DFT results

Calculations on VGaO4 (Cmcm) with r²SCAN yield a mean lattice thermal conductivity at 300 K of 13.31 W/(m K) and a mean lattice thermal conductivity at 300 K with a single isotope of each element of 13.39 W/(m K). Calculations on AlNbHf2 (P4/mmm) (keeping the Hf2ZrAl lattice) with SCAN yield a density of states within about 0.2 eV of the Fermi level of 0.856 states/eV per atom and a mean Fermi velocity of 3.613 10⁵ m/s. Calculations on SrBaFr2F6 (Fm-3m) (under biaxial strain of +2% in the (111) plane, other dimensions fixed) with GGA-PBEsol yield a lowest optical phonon at the zone centre (negative if imaginary) of -62.03 cm⁻¹. With GGA-PBEsol, we obtain for GePb9 (R3m) a lowest optical phonon at the zone centre (negative if imaginary) of 12.46 cm⁻¹. With GGA-PBEsol, we obtain for PtCaN (P4/mmm) (remark: doubtful) an electron-phonon coupling constant λ of 0.133. Calculations on Y2ScGaN4 (R3m) with GGA-PBEsol yield a bulk modulus of 186 GPa. Calculations on SrRuO3 (I4/mcm) (+1% biaxial strain in the (110) plane, other dimensions held) with WC yield a density of states within about 0.2 eV of the Fermi level of 0.515 states/eV per atom, a spin polarisation near the Fermi level of -16.57 % and a largest spin moment on one atom of 1.089 μB. Experimentally, unstrained SrRuO3 (perovskite, Pnma) has an ordered moment of 1.4 μB (for Ru, neutron diffraction). Calculations on AlFe2 (I4/mmm) with r²SCAN (remark: doubtful: it relaxed to a cell whose proportions differ from the given one's by over 8%) yield a net magnetic moment of 1.6 μB/atom. With GGA-PBEsol, we obtain for AlGaCu2S2Se2 (C2) a lowest optical phonon at the zone centre (negative if imaginary) of 64.50 cm⁻¹. With DFT-LDA, we obtain for NiPdGe (P4/nmm) a density of states within about 0.2 eV of the Fermi level of 0.170 states/eV per atom. With HSE, we obtain for W2TaHfC4 (Cmmm) a formation energy of -0.3 eV/atom. With SCAN, we obtain for La2SeSHF (P3m1) (1 + 1 superlattice) a hole mass (harmonic mean over directions) of 1.401 m_e. Calculations on GaSc2N3 (P-3m1) with DFT-LDA yield a volume of 10 Å³/atom. Calculations on ScSr2PO6 (I4/mmm) (keeping the Sr2ScSbO6 lattice) with HSE06+BSE yield a binding energy of the lowest direct exciton of 0.776 eV and a refractive index at 589 nm with excitons of 2.045. With vdW-DF-cx, we obtain for Zn4Pb2S5Se (R3m) (keeping the Hg2Zn4S5Se lattice) a theoretical band gap of 0.9 eV. With TM, we obtain for In2YS3 (P-3m1) a density of states within about 0.2 eV of the Fermi level of 0.388 states/eV per atom.